Simulation summary

Compound; Space group; Theory; Result
LiPbCeSe3; #11; r2SCAN+rVV10; "number of electrons in occupied 4p states per Se atom 4.7; mean energy of the filled selenium 4p states measured from the valence band edge -2.57 eV"
Cr3GaC; #63; DFT (r2SCAN); "number of electrons in occupied 2p states per C atom 3.3; occupied C 2p band center relative to the Fermi level -4.67 eV"
FeRu3Ga2; #123; DFT (r2SCAN); "number of electrons in occupied 4p states per Ga atom 2.1; occupied Ga 4p band center relative to the Fermi level -4.01 eV"
MnScInS3; #62; DFT (r2SCAN); "number of electrons in occupied 3p states per S atom 4.8; mean energy of the filled sulfur 3p states measured from the valence band edge -3.31 eV"
Ca3Ni6P5; #59; DFT (r2SCAN); "number of electrons in occupied 3d states per Ni atom 8.9; occupied Ni 3d band center relative to the Fermi level -2.27 eV; number of electrons in occupied 3p states per P atom 4.1; occupied P 3p band center relative to the Fermi level -4.23 eV"
clinopyroxene SrMnGe2O6; -; r2SCAN+U; "number of electrons in occupied 2p states per O atom 5.1; mean energy of the filled oxygen 2p states measured from the valence band edge -4.01 eV"
EuCd11; I41/amd; DFT (r2SCAN); "number of electrons in occupied 5d states per Eu atom 2.3; occupied Eu 5d band center relative to the Fermi level -2.16 eV; number of electrons in occupied 4f states per Eu atom 6.9; occupied Eu 4f band center relative to the Fermi level -0.49 eV; number of electrons in occupied 4d states per Cd atom 10; occupied Cd 4d band center relative to the Fermi level -9.49 eV"
Y6AgTe5; #12; r2SCAN+rVV10; "number of electrons in occupied 5p states per Te atom 4.5; occupied Te 5p band center relative to the Fermi level -4.34 eV"
Ba2Mg16In; R3m; DFT (r2SCAN); "number of electrons in occupied 5p states per Ba atom 6.0; occupied Ba 5p band center relative to the Fermi level -13.75 eV; number of electrons in occupied 5s states per In atom 1.7; occupied In 5s band center relative to the Fermi level -5.32 eV; number of electrons in occupied 5p states per In atom 3.7; occupied In 5p band center relative to the Fermi level -2.07 eV"
SrRu4Sn6; I-42m; DFT (r2SCAN); "number of electrons in occupied 4d states per Ru atom 7.6; occupied Ru 4d band center relative to the Fermi level -1.89 eV; number of electrons in occupied 5s states per Sn atom 1.4; occupied Sn 5s band center relative to the Fermi level -7.13 eV; number of electrons in occupied 5p states per Sn atom 2.5; occupied Sn 5p band center relative to the Fermi level -2.65 eV"
LaNi2GaAs; #129; DFT (r2SCAN); "number of electrons in occupied 4s states per Ga atom 1.2; occupied Ga 4s band center relative to the Fermi level -6.48 eV; number of electrons in occupied 4p states per Ga atom 2.3; occupied Ga 4p band center relative to the Fermi level -2.93 eV; number of electrons in occupied 4s states per As atom 1.5; occupied As 4s band center relative to the Fermi level -11.59 eV"
BaGaSi; #194; DFT (r2SCAN); "number of electrons in occupied 3p states per Si atom 3.3; occupied Si 3p band center relative to the Fermi level -2.88 eV"
CH5N5O6PbS; P-1; r2SCAN+rVV10; "number of electrons in occupied 6s states per Pb atom 1.9; mean energy of the filled lead 6s states measured from the valence band edge -5.72 eV; number of electrons in occupied 6p states per Pb atom 1.1; mean energy of the filled lead 6p states measured from the valence band edge -3.31 eV; number of electrons in occupied 2p states per C atom 1.9; mean energy of the filled carbon 2p states measured from the valence band edge -5.84 eV"
Y6CTe5; C2/m; r2SCAN+rVV10; "number of electrons in occupied 4d states per Y atom 2.1; number of electrons in occupied 2p states per C atom 3.3; occupied C 2p band center relative to the Fermi level -2.66 eV; number of electrons in occupied 5s states per Te atom 1.6; occupied Te 5s band center relative to the Fermi level -12.50 eV; number of electrons in occupied 5p states per Te atom 4.6"
NiAu2Bi4; #166; r2SCAN+rVV10; "number of electrons in occupied 3d states per Ni atom 9.0; occupied Ni 3d band center relative to the Fermi level -1.75 eV; number of electrons in occupied 5d states per Au atom 9.6; occupied Au 5d band center relative to the Fermi level -4.93 eV; number of electrons in occupied 6s states per Bi atom 1.9; occupied Bi 6s band center relative to the Fermi level -11.02 eV"
CdThMo3O12; #176; DFT (r2SCAN); "number of electrons in occupied 4d states per Mo atom 3.4; mean energy of the filled molybdenum 4d states measured from the valence band edge -3.53 eV; number of electrons in occupied 2p states per O atom 4.7; mean energy of the filled oxygen 2p states measured from the valence band edge -1.87 eV"
RhGe2Te2Se2; C2/m; r2SCAN+rVV10; "number of electrons in occupied 4d states per Rh atom 8.3; occupied Rh 4d band center relative to the Fermi level -2.81 eV; number of electrons in occupied 4s states per Ge atom 1.5; occupied Ge 4s band center relative to the Fermi level -8.35 eV; number of electrons in occupied 4p states per Ge atom 2.4; number of electrons in occupied 5s states per Te atom 1.8"
NaLiCu2Cl4; #121; DFT (r2SCAN); "number of electrons in occupied 3d states per Cu atom 9.9; mean energy of the filled copper 3d states measured from the valence band edge -0.65 eV; number of electrons in occupied 3p states per Cl atom 5.7; mean energy of the filled chlorine 3p states measured from the valence band edge -4.45 eV"
Sc2Ga2Sn; #127; DFT (r2SCAN); "number of electrons in occupied 5s states per Sn atom 1.2; occupied Sn 5s band center relative to the Fermi level -8.19 eV; number of electrons in occupied 5p states per Sn atom 2.8; occupied Sn 5p band center relative to the Fermi level -3.63 eV"
TaNb12Sb3; #47; DFT (r2SCAN); "number of electrons in occupied 5d states per Ta atom 3.8; occupied Ta 5d band center relative to the Fermi level -1.89 eV; number of electrons in occupied 4d states per Nb atom 4.4; occupied Nb 4d band center relative to the Fermi level -1.91 eV; number of electrons in occupied 5s states per Sb atom 1.3; occupied Sb 5s band center relative to the Fermi level -10.68 eV"
YCoB2; #62; DFT (r2SCAN); "number of electrons in occupied 4d states per Y atom 2.1; mean energy of the filled yttrium 4d states measured from the valence band edge -2.95 eV; number of electrons in occupied 3d states per Co atom 7.8; mean energy of the filled cobalt 3d states measured from the valence band edge -1.97 eV; number of electrons in occupied 2p states per B atom 2.6; mean energy of the filled boron 2p states measured from the valence band edge -3.90 eV"
Sb3O2S2; C2/m; r2SCAN+rVV10; "number of electrons in occupied 3p states per S atom 4.6; occupied S 3p band center relative to the Fermi level -2.89 eV"
La8Cu3O16; #1; DFT (r2SCAN); "number of electrons in occupied 5d states per La atom 1.1; mean energy of the filled lanthanum 5d states measured from the valence band edge -3.02 eV; number of electrons in occupied 4f states per La atom 0.2; mean energy of the filled lanthanum 4f states measured from the valence band edge -2.16 eV; number of electrons in occupied 3d states per Cu atom 9.1; mean energy of the filled copper 3d states measured from the valence band edge -3.16 eV"
KBa4Ti5O14F; #123; DFT (r2SCAN); "number of electrons in occupied 2p states per O atom 5.1; mean energy of the filled oxygen 2p states measured from the valence band edge -2.57 eV; number of electrons in occupied 2p states per F atom 5.7; mean energy of the filled fluorine 2p states measured from the valence band edge -4.78 eV"